At the r2SCAN level, Ca2Au7Ge [P-4m2, No. 115] shows a partial DOS of Ca 3d states at E_F per eV and Ca atom of 0.24, a partial DOS of Au 5d states at E_F per eV and Au atom of 0.070, a partial DOS of Ge 4s states at E_F per eV and Ge atom of 0.060 and a partial DOS of Ge 4p states at E_F per eV and Ge atom of 0.62.
According to r2SCAN, Ti6NbZn [P4/mmm, No. 123] has a partial DOS of Ti 3d states at E_F per eV and Ti atom of 1.21, a partial DOS of Nb 4d states at E_F per eV and Nb atom of 0.61 and a partial DOS of Zn 3d states at E_F per eV and Zn atom of 0.019.
At the r2SCAN level, NbPd14Sb [P4/mmm, No. 123] shows a partial DOS of Nb 4d states at E_F per eV and Nb atom of 0.88, a partial DOS of Pd 4d states at E_F per eV and Pd atom of 0.67, a partial DOS of Sb 5s states at E_F per eV and Sb atom of 0.092 and a partial DOS of Sb 5p states at E_F per eV and Sb atom of 0.27.
At the r2SCAN level, YAu6Zn6 [P6/mmm, No. 191] shows a partial DOS of Y 4d states at E_F per eV and Y atom of 0.44, a partial DOS of Au 5d states at E_F per eV and Au atom of 0.050 and a partial DOS of Zn 3d states at E_F per eV and Zn atom of 0.006.
At the r2SCAN level, CaZnIn3 [I4mm, No. 107] shows a partial DOS of Ca 3d states at E_F per eV and Ca atom of 0.17, a partial DOS of Zn 3d states at E_F per eV and Zn atom of 0.005, a partial DOS of In 5s states at E_F per eV and In atom of 0.040 and a partial DOS of In 5p states at E_F per eV and In atom of 0.17.
At the r2SCAN level, CuAuO2 [P6_3/mmc, No. 194] shows a partial DOS of Cu 3d states at E_F per eV and Cu atom of 0.31, a partial DOS of Au 5d states at E_F per eV and Au atom of 0.37 and a partial DOS of O 2p states at E_F per eV and O atom of 0.17.
At the r2SCAN level, HfFe4As2 [P4_2/mnm, No. 136] shows a partial DOS of Hf 5d states at E_F per eV and Hf atom of 0.42, a partial DOS of Fe 3d states at E_F per eV and Fe atom of 0.78, a partial DOS of As 4s states at E_F per eV and As atom of 0.017 and a partial DOS of As 4p states at E_F per eV and As atom of 0.12.
At the r2SCAN level, Y3Au2In2 [Cmmm, No. 65] shows a partial DOS of Y 4d states at E_F per eV and Y atom of 0.78, a partial DOS of Au 5d states at E_F per eV and Au atom of 0.061, a partial DOS of In 5s states at E_F per eV and In atom of 0.030 and a partial DOS of In 5p states at E_F per eV and In atom of 0.38.
At the r2SCAN level, VNi15Sn4 [P4/mmm, No. 123] shows a partial DOS of V 3d states at E_F per eV and V atom of 0.35, a partial DOS of Ni 3d states at E_F per eV and Ni atom of 0.24, a partial DOS of Sn 5s states at E_F per eV and Sn atom of 0.003 and a partial DOS of Sn 5p states at E_F per eV and Sn atom of 0.15.
At the r2SCAN+rVV10 level, Ho5CoSb2 [Pnma] shows a partial DOS of Ho 5d states at E_F per eV and Ho atom of 0.64, a partial DOS of Co 3d states at E_F per eV and Co atom of 0.30, a partial DOS of Sb 5s states at E_F per eV and Sb atom of 0.006 and a partial DOS of Sb 5p states at E_F per eV and Sb atom of 0.088.
At the r2SCAN level, Sc2Cu5Zn12 [R-3m, No. 166] shows a partial DOS of Sc 3d states at E_F per eV and Sc atom of 1.34, a partial DOS of Cu 3d states at E_F per eV and Cu atom of 0.093 and a partial DOS of Zn 3d states at E_F per eV and Zn atom of 0.010.
According to r2SCAN, ScCo4In [P6_3mc, No. 186] has a partial DOS of Sc 3d states at E_F per eV and Sc atom of 0.45, a partial DOS of Co 3d states at E_F per eV and Co atom of 1.13, a partial DOS of In 5s states at E_F per eV and In atom of 0.022 and a partial DOS of In 5p states at E_F per eV and In atom of 0.50.
At the r2SCAN level, Li2PtSb [F-43m, No. 216] shows a partial DOS of Pt 5d states at E_F per eV and Pt atom of 0.36, a partial DOS of Sb 5s states at E_F per eV and Sb atom of 0.035 and a partial DOS of Sb 5p states at E_F per eV and Sb atom of 0.60.
At the r2SCAN level, Sr2Zn3Al4Sn [P-4m2, No. 115] shows a partial DOS of Sr 4d states at E_F per eV and Sr atom of 0.34, a partial DOS of Zn 3d states at E_F per eV and Zn atom of 0.009, a partial DOS of Al 3p states at E_F per eV and Al atom of 0.28, a partial DOS of Sn 5s states at E_F per eV and Sn atom of 0.034 and a partial DOS of Sn 5p states at E_F per eV and Sn atom of 0.19.
At the r2SCAN+rVV10 level, Hg2GeSe [Pmn2_1, No. 31] shows a partial DOS of Hg 5d states at E_F per eV and Hg atom of 0.007, a partial DOS of Ge 4s states at E_F per eV and Ge atom of 0.029, a partial DOS of Ge 4p states at E_F per eV and Ge atom of 0.057 and a partial DOS of Se 4p states at E_F per eV and Se atom of 0.069.
At the r2SCAN level, Mn4RhPd3 [Pmmm, No. 47] shows a partial DOS of Mn 3d states at E_F per eV and Mn atom of 0.21, a partial DOS of Rh 4d states at E_F per eV and Rh atom of 0.88 and a partial DOS of Pd 4d states at E_F per eV and Pd atom of 0.10.
At the r2SCAN level, U2ReSi3 [P63/mmc] shows a partial DOS of U 6d states at E_F per eV and U atom of 0.38, a partial DOS of U 5f states at E_F per eV and U atom of 2.33, a partial DOS of Re 5d states at E_F per eV and Re atom of 0.37 and a partial DOS of Si 3p states at E_F per eV and Si atom of 0.10.
At the r2SCAN level, Sr2AgSn [Fm-3m, No. 225] shows a partial DOS of Sr 4d states at E_F per eV and Sr atom of 0.50, a partial DOS of Ag 4d states at E_F per eV and Ag atom of 0.047, a partial DOS of Sn 5s states at E_F per eV and Sn atom of 0.015 and a partial DOS of Sn 5p states at E_F per eV and Sn atom of 1.04.
According to r2SCAN, Ca3RhGa2 [Pnma, No. 62] has a partial DOS of Ca 3d states at E_F per eV and Ca atom of 0.34, a partial DOS of Rh 4d states at E_F per eV and Rh atom of 0.46, a partial DOS of Ga 4s states at E_F per eV and Ga atom of 0.035 and a partial DOS of Ga 4p states at E_F per eV and Ga atom of 0.87.
At the r2SCAN+U level, KTi8O16 [P-1] shows a partial DOS of Ti 3d states at E_F per eV and Ti atom of 0.34 and a partial DOS of O 2p states at E_F per eV and O atom of 0.017.
According to r2SCAN, Sc3Mn2RhGe3 [Amm2, No. 38] has a partial DOS of Sc 3d states at E_F per eV and Sc atom of 0.47, a partial DOS of Mn 3d states at E_F per eV and Mn atom of 0.50, a partial DOS of Rh 4d states at E_F per eV and Rh atom of 0.40, a partial DOS of Ge 4s states at E_F per eV and Ge atom of 0.011 and a partial DOS of Ge 4p states at E_F per eV and Ge atom of 0.15.
At the r2SCAN level, CrNi15Sb4 [P4/mmm, No. 123] shows a partial DOS of Cr 3d states at E_F per eV and Cr atom of 1.77, a partial DOS of Ni 3d states at E_F per eV and Ni atom of 0.73, a partial DOS of Sb 5s states at E_F per eV and Sb atom of 0.018 and a partial DOS of Sb 5p states at E_F per eV and Sb atom of 0.39.
According to r2SCAN, Ba2Mg17 [R-3m] has a partial DOS of Ba 5d states at E_F per eV and Ba atom of 1.32.
At the r2SCAN level, Ru4Rh4Pt [I4/mmm, No. 139] shows a partial DOS of Ru 4d states at E_F per eV and Ru atom of 0.97, a partial DOS of Rh 4d states at E_F per eV and Rh atom of 0.88 and a partial DOS of Pt 5d states at E_F per eV and Pt atom of 0.40.